formula; case; functional; remark; length of the hop over the barrier [Å]; largest net move of an atom of the glass in the hop over the barrier [Å]; barrier of that single hop from its shallower side (at coarser settings) [eV]; barrier of that single hop from its deeper side (at coarser settings) [eV]
Si36O75H6 model of amorphous SiO2 with a 1:6 OH-to-Si ratio; one NH3 molecule, at the bottleneck of one simulation cell, centered 2.04 Å from the nearest atom of the unperturbed glass, shortest guest–host contact H···O 2.18 Å; r²SCAN+rVV10; "the glass is a bond-switching model; one of the path's saddles is unconfirmed, so the barrier may be too low; a lower path may be missing"; 2.6; 1.5; 0.18; 0.25
Ta3N5 glass; one H2 molecule, at one cell's bottleneck, in a ring of 4 Ta and 4 N atoms, centred 1.9 Å from the nearest atom of the undisturbed glass, closest contact H to N 1.90 Å; r²SCAN+rVV10; "a learned potential made the glass; bonds of the glass change; for the intact gas, which may also react with the glass"; 3.1; 0.8; 0.11; 0.91
borosilicate glass with four B to 15 Si (modelled as Si30B8O72); one CO2 molecule, at one cell's bottleneck, in a ring of 8 Si, 2 B and 10 O atoms, centred 1.78 Å from the nearest atom of the undisturbed glass, closest contact C to O 2.39 Å; r²SCAN+rVV10; the glass is a bond-switching model; 3.2; 0.7; 0.16; 0.65
Y2Si2O7 glass; one triplet O2 molecule, at one cell's bottleneck, in a ring of 2 Y, 3 Si and 5 O atoms, centred 1.28 Å from the nearest atom of the undisturbed glass, closest contact O to O 2.30 Å; r²SCAN+rVV10; "a learned potential made the glass; bonds of the glass change; the search can miss sites where the gas takes an electron or reacts; the gas is partly an ion, which semilocal DFT favours; a lower path may be missing"; 5.1; 0.7; 1.23; 1.38
TiO2 glass; one triplet O2 molecule, at one cell's bottleneck, in a ring of 5 Ti and 5 O atoms, centred 1.63 Å from the nearest atom of the undisturbed glass, closest contact O to O 2.26 Å; r²SCAN+rVV10; "a learned potential made the glass; bonds of the glass change; the search can miss sites where the gas takes an electron or reacts"; 5.2; 0.6; 1.26; 2.26
SnO2 glass; one He atom, at one cell's bottleneck, in a ring of 5 Sn and 5 O atoms, centred 1.44 Å from the nearest atom of the undisturbed glass, closest contact He to O 1.98 Å; r²SCAN+rVV10; a learned potential made the glass; 4.1; 0.2; 1.01; 1.33